Calculated properties

ωB97M-V//ωB97X-D3(BJ) gives gaseous HfCl2(OMe)2 (name: dichlorodimethoxohafnium) (remark: not checked against measurements) a first vertical ionization energy of 10.73 eV, an adiabatic IP of 10.08 eV, an adiabatic electron affinity (EA_a) of 0.13 eV and a vertical electron detachment energy of the anion of 1.90 eV.